{"compound": "Mg8Te9Tl2", "space_group": "Pm-3m", "method": "r²SCAN+rVV10", "mean atomic volume [Å³/atom]": 32.8}
{"compound": "ThOs2P2", "space_group": "Pnma", "method": "r²SCAN with spin-orbit coupling", "E_inv (r2SCAN, negative for inverted bands) [eV]": 0.43}